DFT results

Tersoff (force field) predicts that zinc-blende Si0.5Ge0.5 (at 4 GPa) has a mean atomic volume of 20.4 Å^3/atom.
MACE-MPA-0 (machine-learned potential) gives Zr2Ti2NbN5 (space group Immm) (biaxially strained by +1.5% in the (100) plane) a mean atomic volume of 11.2 Å^3/atom.
PET-OMat-S (machine-learned potential) gives SiGe11 (space group P3m1) (uniaxial strain ε = +1.5% along [11-20]) a mean atomic volume of 23.8 Å^3/atom.
MACE-MPA-0 (machine-learned potential) predicts that Sc2RuBiO6 (space group R3) (biaxially strained by -0.75% in the (0001) plane) has a mean atomic volume of 12.8 Å^3/atom.
GGA-PBE gives Ti4H5 (space group P-42m) (biaxially strained by +3% in the (001) plane) a mean atomic volume of 9.3 Å^3/atom.
GGA-PBE predicts that La2PtAuAl6 (space group Cm) (at 1 GPa) has a mean atomic volume of 20.6 Å^3/atom.
GGA-PBEsol predicts that Ta2NbN3 (space group Imm2) (biaxially strained by +1.2% in the (001) plane) has a mean atomic volume of 11.4 Å^3/atom.
r²SCAN predicts that HfNbO4 (space group R-3m) (uniaxial strain ε = +2.4% along [0001]) has a mean atomic volume of 10.5 Å^3/atom.